First-principles data

[transition-state theory on r2SCAN+rVV10] GeS₂ glass, reaction S-S + H2O → S-OH + H-S of one molecule with one S-S bond, single S–S bond (2.06 Å) chosen for a low TS energy, attacked S with 1 S and 1 Ge neighbours, leaving S with 1 S and 1 Ge neighbours at an angle of 100° to the bond (remark: not checked against measurements; a learned potential made the glass; other bonds change too; the highest of 2 saddles; rough, as the saddle's unstable mode wasn't resolved; no tunnelling or back reaction): log10 of the pre-exponential factor in s⁻¹ at 25 °C, including the zero-point contribution = 11.5, log10(k/s⁻¹) at 400 °C, with the molecule already next to the bond = -5.0, base-10 logarithm of the per-bond reaction rate in s⁻¹ under equilibrium with the gas phase (p = 1 bar, T = 400 °C) = -7.9, log10 of the pre-exponential factor in s⁻¹ at 400 °C, including the zero-point contribution = 10.9, log10(k/s⁻¹) at 900 °C, with the molecule already next to the bond = 1.5, base-10 logarithm of the per-bond reaction rate in s⁻¹ under equilibrium with the gas phase (p = 1 bar, T = 900 °C) = -2.4
[transition-state theory on r2SCAN+rVV10] organosilicate glass (SiCOH) with one methyl group to each Si (modelled as Si22C22O33H66), reaction Si-CH3 + HBr → Si-Br + CH4 of one molecule with one Si-CH3 bond, at one 1.84 Å bond picked as typical, with the attacked Si bonded to O at 1.62, O at 1.63, O at 1.63 and C at 1.84 Å, and the leaving C to 3 H and 1 Si at angles of 111°, 111° and 111° to the bond (remark: not checked against measurements; the glass is a bond-switching model; no tunnelling or back reaction): log10 of the pre-exponential factor in s⁻¹ at 900 °C, including the zero-point contribution = 12.4
[transition-state theory on r2SCAN+rVV10] a-SiOC (9 at.% C, H-free, Si₄₂C₁₀O₆₄ supercell), reaction Si-C + HCl → Si-Cl + H-C of one molecule with one Si-C bond, reaction at Si having 3 Si–O and 1 Si–C bonds, cleaving a representative 1.89 Å bond to C that is 4-fold coordinated by Si at 107°, 114° and 117° to the cleaved bond (remark: not checked against measurements; the glass is a bond-switching model; rough, as the saddle's unstable mode wasn't resolved; no tunnelling or back reaction): log10 of the pre-exponential factor in s⁻¹ at 900 °C, including the zero-point contribution = 13.1
[transition-state theory on r2SCAN+rVV10] silicon-rich hydrogenated amorphous silicon nitride (SiN:H) with 13% H (modelled as Si52N56H16), reaction Si-H + H2 → Si-H + H2 of one molecule with one Si-H bond, at one 1.49 Å bond picked as typical, with the attacked Si bonded to 1 H, 1 N and 2 Si, and the leaving H to 1 Si (remark: not checked against measurements; the glass is a bond-switching model; other bonds change too; no tunnelling or back reaction): log10 of the pre-exponential factor in s⁻¹ at 900 °C, including the zero-point contribution = 12.7
[transition-state theory on r2SCAN+rVV10] hydrogenated amorphous silicon carbonitride (a-SiCN:H, 21 at.% H, Si₄₆N₃₂C₂₆H₂₈ cell), reaction Si-H + HCl → Si-Cl + H2 of one molecule with one Si-H bond, reaction at Si having 1 Si–H, 1 Si–N and 2 Si–C bonds, cleaving a representative 1.49 Å bond to H that is coordinated to 1 Si (remark: not checked against measurements; the glass is a bond-switching model; other bonds change too; no tunnelling or back reaction): log10 of the pre-exponential factor in s⁻¹ at 25 °C, including the zero-point contribution = 13.1, log10 of the pre-exponential factor in s⁻¹ at 400 °C, including the zero-point contribution = 12.8, log10 of the pre-exponential factor in s⁻¹ at 900 °C, including the zero-point contribution = 12.8
[transition-state theory on r2SCAN+rVV10] amorphous Ta2O5, reaction Ta-O + HBr → Ta-Br + H-O of one molecule with one Ta-O bond, at one 2.01 Å bond picked for a low transition state, with the attacked Ta bonded to 5 O, and the leaving O to 3 Ta at angles of 100° and 141° to the bond (remark: not checked against measurements; a learned potential made the glass; the attacked bond doesn't fully break; no tunnelling or back reaction): log10 of the pre-exponential factor in s⁻¹ at 25 °C, including the zero-point contribution = 13.4, log10 of the pre-exponential factor in s⁻¹ at 400 °C, including the zero-point contribution = 13.0, log10 of the pre-exponential factor in s⁻¹ at 900 °C, including the zero-point contribution = 12.9
[transition-state theory on r2SCAN+rVV10] amorphous SiOₓ with x = 1.75 (modelled as Si40O70), reaction Si-Si + HBr → Si-Br + H-Si of one molecule with one Si-Si bond, at one 2.32 Å bond picked as typical, with the attacked Si bonded to 3 O and 1 Si, and the leaving Si to 2 O and 2 Si at angles of 106°, 106° and 117° to the bond (remark: not checked against measurements; the glass is a bond-switching model; other bonds change too; no tunnelling or back reaction): log10 of the pre-exponential factor in s⁻¹ at 25 °C, including the zero-point contribution = 13.1, log10(k/s⁻¹) at 400 °C, with the molecule already next to the bond = 5.0, base-10 logarithm of the per-bond reaction rate in s⁻¹ under equilibrium with the gas phase (p = 1 bar, T = 400 °C) = -16.3, log10 of the pre-exponential factor in s⁻¹ at 400 °C, including the zero-point contribution = 12.8, log10(k/s⁻¹) at 900 °C, with the molecule already next to the bond = 8.2, base-10 logarithm of the per-bond reaction rate in s⁻¹ under equilibrium with the gas phase (p = 1 bar, T = 900 °C) = -7.1
[transition-state theory on r2SCAN+rVV10] OSG (SiCOH) with a Si-CH₂-Si to Si-O-Si ratio of 1:3 (Si₃₂C₁₆O₄₈H₃₂ cell), reaction Si-O + H2S → Si-SH + H-O of one molecule with one Si-O bond, scission of a representative 1.62 Å bond, with 3 O and 1 C around the attacked silicon and 2 Si subtending 133° at the leaving oxygen (remark: not checked against measurements; the glass is a bond-switching model; the attacked bond doesn't fully break; no tunnelling or back reaction): log10 of the pre-exponential factor in s⁻¹ at 25 °C, including the zero-point contribution = 10.5, log10(k/s⁻¹) at 400 °C, with the molecule already next to the bond = -10.4, base-10 logarithm of the per-bond reaction rate in s⁻¹ under equilibrium with the gas phase (p = 1 bar, T = 400 °C) = -13.1, log10 of the pre-exponential factor in s⁻¹ at 400 °C, including the zero-point contribution = 10.9, log10(k/s⁻¹) at 900 °C, with the molecule already next to the bond = -1.2, base-10 logarithm of the per-bond reaction rate in s⁻¹ under equilibrium with the gas phase (p = 1 bar, T = 900 °C) = -5.3
[transition-state theory on r2SCAN+rVV10] glassy SiO₂ of low density, reaction Si-O + HCl → Si-Cl + H-O of one molecule with one Si-O bond, single reaction site picked for a low TS: breaking bond 1.62 Å, first shell of attacked Si 4 O, first shell of leaving O 2 Si, angle at leaving atom 123° (remark: not checked against measurements; the glass is a bond-switching model; the attacked bond doesn't fully break; no tunnelling or back reaction): log10 of the pre-exponential factor in s⁻¹ at 900 °C, including the zero-point contribution = 11.6
[transition-state theory on r2SCAN+rVV10] amorphous SiOCN containing 11 atomic percent hydrogen (modeled as Si₄₀O₄₀N₁₈C₁₀H₁₄), reaction Si-C + CH3OH → Si-OCH3 + H-C of one molecule with one Si-C bond, local environment of one typical 1.86 Å bond: 2 O, 1 N and 1 C around the attacked Si, 2 H and 2 Si around the departing C, with angles of 109°, 110° and 112° to the bond at the latter (remark: not checked against measurements; the glass is a bond-switching model; no tunnelling or back reaction): log10 of the pre-exponential factor in s⁻¹ at 25 °C, including the zero-point contribution = 13.8, log10(k/s⁻¹) at 400 °C, with the molecule already next to the bond = -10.2, base-10 logarithm of the per-bond reaction rate in s⁻¹ under equilibrium with the gas phase (p = 1 bar, T = 400 °C) = -12.2, log10 of the pre-exponential factor in s⁻¹ at 400 °C, including the zero-point contribution = 12.6, log10(k/s⁻¹) at 900 °C, with the molecule already next to the bond = -0.8, base-10 logarithm of the per-bond reaction rate in s⁻¹ under equilibrium with the gas phase (p = 1 bar, T = 900 °C) = -4.9
[transition-state theory on r2SCAN+rVV10] Ga₂O₃ glass, reaction Ga-O + H2 → Ga-H + H-O of one molecule with one Ga-O bond, attack on Ga bonded to 5 O, cleaving one typical 1.92 Å bond to O that links 3 Ga, at 113° and 115° to that bond (remark: not checked against measurements; a learned potential made the glass; reducing the cations instead may be far more favourable; a higher saddle may lie on the way; no tunnelling or back reaction): log10 of the pre-exponential factor in s⁻¹ at 25 °C, including the zero-point contribution = 13.3, log10 of the pre-exponential factor in s⁻¹ at 400 °C, including the zero-point contribution = 13.1, log10 of the pre-exponential factor in s⁻¹ at 900 °C, including the zero-point contribution = 12.9
[transition-state theory on r2SCAN+rVV10] TiSi₂O₆ glass, reaction Ti-O + NH3 → Ti-NH2 + H-O of one molecule with one Ti-O bond, local geometry of one site picked for a low-energy final state: 2.18 Å bond from the attacked Ti (6 O ligands) to the leaving O (bound to 3 Ti, angles to the bond 92° and 98°) (remark: not checked against measurements; a learned potential made the glass; other bonds change too; includes the molecule's move from another atom, where it may react more easily; no tunnelling or back reaction): log10 of the pre-exponential factor in s⁻¹ at 25 °C, including the zero-point contribution = 14.9, log10 of the pre-exponential factor in s⁻¹ at 400 °C, including the zero-point contribution = 13.6, log10 of the pre-exponential factor in s⁻¹ at 900 °C, including the zero-point contribution = 13.2